First-principles data

## Y₃MgC in Pm-3m
HISS+SOC results
D(E) averaged from about 0.2 eV below to about 0.2 eV above E_F: 0.783 states/eV per atom

## orthorhombic NiGe in Pnma, uniaxial [001] strain of +1%
r²SCAN+rVV10 results
D(E) averaged from about 0.2 eV below to about 0.2 eV above E_F: 0.307 states/eV per atom
energy relative to the unstrained structure: 0.524 meV per atom
uniaxial normal stress (compression negative): 1.189 GPa

## AlTiSi in Cmcm
PBEsol results
D(E) averaged from about 0.2 eV below to about 0.2 eV above E_F: 0.453 states/eV per atom
Voigt–Reuss–Hill shear modulus: 95.10 GPa
Young's modulus (Voigt–Reuss–Hill average): 228.8 GPa
orientationally averaged unscreened plasma frequency: 4.308 eV
directionally averaged resistivity–mean free path product: 14.66 10⁻¹⁶ Ω m²
VRH Poisson's ratio: 0.203

## W3Si4 in I4/mmm
MS0 results
D(E) averaged from about 0.2 eV below to about 0.2 eV above E_F: 0.154 states/eV per atom

## CaPtGa6 in P4/mmm
PBEsol results
D(E) averaged from about 0.2 eV below to about 0.2 eV above E_F: 0.296 states/eV per atom
Voigt–Reuss–Hill shear modulus: 29.94 GPa
Young's modulus (Voigt–Reuss–Hill average): 79.58 GPa
C11: 117.8 GPa
C12: 38.97 GPa
C13: 67.56 GPa

## Hf₆CNO in P312, uniaxial [1-100] strain of -1.5%
r²SCAN+SOC results
D(E) averaged from about 0.2 eV below to about 0.2 eV above E_F: 0.604 states/eV per atom

## SnInAu₆ in Fm-3m
GAM results
D(E) averaged from about 0.2 eV below to about 0.2 eV above E_F: 0.317 states/eV per atom

## Mo₇Ta in Cmmm
PBEsol results
D(E) averaged from about 0.2 eV below to about 0.2 eV above E_F: 0.566 states/eV per atom
Voigt–Reuss–Hill shear modulus: 115.2 GPa
Young's modulus (Voigt–Reuss–Hill average): 302.8 GPa
VRH Poisson's ratio: 0.314
longitudinal sound velocity v_l (polycrystalline): 6.119 km s⁻¹
S-wave velocity of the polycrystalline material: 3.184 km s⁻¹

## CuRhTe₄ in P2/m, uniaxial [100] strain of -1.6%
MS-B86bl results
D(E) averaged from about 0.2 eV below to about 0.2 eV above E_F: 0.344 states/eV per atom

## Pt2B in P63/mmc, +0.75% biaxial strain in the (0001) plane
HISS+SOC results
D(E) averaged from about 0.2 eV below to about 0.2 eV above E_F: 0.471 states/eV per atom
energy relative to the unstrained structure: 1.750 meV per atom
average of the two in-plane principal stresses (tension taken as positive): 2.723 GPa

## V₂TiN in P4/nmm
HISS results
D(E) averaged from about 0.2 eV below to about 0.2 eV above E_F: 0.502 states/eV per atom

## Ru₂W₂CN in Pm
PBEsol results
D(E) averaged from about 0.2 eV below to about 0.2 eV above E_F: 0.493 states/eV per atom
Voigt–Reuss–Hill shear modulus: 132.6 GPa
Young's modulus (Voigt–Reuss–Hill average): 349.1 GPa
orientationally averaged unscreened plasma frequency: 3.066 eV
directionally averaged resistivity–mean free path product: 18.90 10⁻¹⁶ Ω m²
VRH Poisson's ratio: 0.316

## Rh₃La₂Ge in R-3m
vdW-DF-cx results
D(E) averaged from about 0.2 eV below to about 0.2 eV above E_F: 0.516 states/eV per atom

## Cu₂GeTe₃ in Imm2
LDA results
D(E) averaged from about 0.2 eV below to about 0.2 eV above E_F: 0.177 states/eV per atom

## Zr₂S₃Te in P3m1, -1% equibiaxial strain in (0001)
HSE06 results
D(E) averaged from about 0.2 eV below to about 0.2 eV above E_F: 0.172 states/eV per atom

## V2Al in Cmcm, +3% biaxial strain in the (010) plane
HISS results
D(E) averaged from about 0.2 eV below to about 0.2 eV above E_F: 0.559 states/eV per atom
energy relative to the unstrained structure: 15.85 meV per atom
average of the two in-plane principal stresses (tension taken as positive): 5.651 GPa

## V7Cr in I4/mmm, -1.5% biaxial strain in the (001) plane
r²SCAN-L results
D(E) averaged from about 0.2 eV below to about 0.2 eV above E_F: 1.624 states/eV per atom
energy relative to the unstrained structure: 5.531 meV per atom
average of the two in-plane principal stresses (tension taken as positive): -4.532 GPa

## CuAgFrPo₂ in I-4m2
OFR2 results
D(E) averaged from about 0.2 eV below to about 0.2 eV above E_F: 0.432 states/eV per atom

## MoW₃N₄ in Pm
r2SCAN results
D(E) averaged from about 0.2 eV below to about 0.2 eV above E_F: 0.663 states/eV per atom

## WNbSSe₃ in P3m1, +0.8% equibiaxial strain in (0001)
HSEsol results
D(E) averaged from about 0.2 eV below to about 0.2 eV above E_F: 0.405 states/eV per atom

## RuNb₂ in P-3m1
HSE06 results
D(E) averaged from about 0.2 eV below to about 0.2 eV above E_F: 0.324 states/eV per atom
Voigt–Reuss–Hill shear modulus: 107.7 GPa
Young's modulus (Voigt–Reuss–Hill average): 281.0 GPa
C11: 374.6 GPa
C12: 157.6 GPa
C13: 185.7 GPa

## La2NiCu in Amm2, on the lattice of La2PdCu
MS1 results
D(E) averaged from about 0.2 eV below to about 0.2 eV above E_F: 0.949 states/eV per atom
mean carrier speed at the Fermi energy: 3.272 10⁵ m/s

## ZrHfSe₂Te₂ in C2/m
MS-PBEl results
D(E) averaged from about 0.2 eV below to about 0.2 eV above E_F: 0.125 states/eV per atom

## GaAl₂CuLa in I4mm, -1.5% equibiaxial strain in (001)
r2SCAN results
D(E) averaged from about 0.2 eV below to about 0.2 eV above E_F: 0.267 states/eV per atom
energy relative to the unstrained structure: 3.543 meV per atom
average of the two in-plane principal stresses (tension taken as positive): -2.018 GPa

## NdInOSe2 in P4/nmm
PBEsol+SOC results
D(E) averaged from about 0.2 eV below to about 0.2 eV above E_F: 1.197 states/eV per atom
maximum local spin moment: 2.753 Bohr magnetons
maximum magnitude of the site-projected orbital moment: 2.173 Bohr magnetons

## half-Heusler BiPtEr, with the lattice vectors of ErPtSb
PBEsol results
D(E) averaged from about 0.2 eV below to about 0.2 eV above E_F: 2.677 states/eV per atom
mean carrier speed at the Fermi energy: 0.696 10⁵ m/s
electron spin polarization in an energy window around E_F: -90.96 %
maximum local spin moment: 2.624 Bohr magnetons

## ReBaN₃ in Cmcm, with the lattice vectors of BaMnN₃
r2SCAN results
D(E) averaged from about 0.2 eV below to about 0.2 eV above E_F: 0.277 states/eV per atom

## TaMo3CN in Imm2
r²SCAN+SOC results
D(E) averaged from about 0.2 eV below to about 0.2 eV above E_F: 0.366 states/eV per atom

## Cu₂Si in Immm
PBEsol results
D(E) averaged from about 0.2 eV below to about 0.2 eV above E_F: 0.261 states/eV per atom
mean carrier speed at the Fermi energy: 8.707 10⁵ m/s
Voigt–Reuss–Hill shear modulus: 51.55 GPa
Young's modulus (Voigt–Reuss–Hill average): 139.1 GPa
orientationally averaged unscreened plasma frequency: 7.438 eV
directionally averaged resistivity–mean free path product: 8.754 10⁻¹⁶ Ω m²

## Sc2Te in I4/mmm, +1.5% biaxial strain in the (001) plane
BEEF-vdW results
D(E) averaged from about 0.2 eV below to about 0.2 eV above E_F: 1.086 states/eV per atom
energy relative to the unstrained structure: 3.399 meV per atom
average of the two in-plane principal stresses (tension taken as positive): 1.534 GPa

## Zr₂Lu₃N₄ in P-3m1, with the lattice vectors of Y₃Zr₂N₄
LDA results
D(E) averaged from about 0.2 eV below to about 0.2 eV above E_F: 0.415 states/eV per atom

## RuRh₂ in Immm
HSE06 results
D(E) averaged from about 0.2 eV below to about 0.2 eV above E_F: 0.653 states/eV per atom
mean carrier speed at the Fermi energy: 6.716 10⁵ m/s